GaIn₇Te₃Se₅ (space group P3m1), As-on-Se substitution (site 2 of 5), 1 in every 15 substituted; r2SCAN+rVV10 (remark: doubtful: the moment doesn't fit the electron count, so bands are partly filled on this k-mesh); total magnetization of the cell 0.556 μB; largest local spin magnetic moment μ_spin 0.114 μB
SnMg₆O₈ (space group Fm-3m), Ag-on-Mg substitution, 1 in every 24 substituted; PBEsol; total magnetization of the cell 1 μB; largest local spin magnetic moment μ_spin 0.433 μB
CaV2O5 (space group Pmmn), W substituting for V, 1 in 8; SOGGA11 (remark: doubtful); total magnetization of the cell 0.044 μB; largest local spin magnetic moment μ_spin 1.062 μB
PdLiRbF₆ (space group P312), neutral F vacancy, 27-atom simulation cell; TASK; total magnetization of the cell 1 μB; largest local spin magnetic moment μ_spin 0.676 μB
TiBaO₃ (space group C222₁), H-on-O substitution (site 5 of 5), 1 in every 18 substituted; r2SCAN+D3(BJ)-ATM; total magnetization of the cell 0.920 μB; largest local spin magnetic moment μ_spin 0.299 μB
Mo₂Ti₂S₇Te (space group P3m1), neutral antisite Te on the S sublattice (site 6 of 7), 36-atom simulation cell; r2SCAN+D3(BJ)-ATM (remark: doubtful); total magnetization of the cell 2.439 μB
Sc₂SSe₂ (space group Immm), As-on-Se substitution, dopant: As, 10%; r2SCAN+rVV10; total magnetization of the cell 0.993 μB; largest local spin magnetic moment μ_spin 0.402 μB
NdAl3B4O12 (space group R32), neutral B vacancy (site 1 of 2), 40-atom cell; TASK (remark: doubtful); total magnetization of the cell 8.344 μB; largest local spin magnetic moment μ_spin 2.770 μB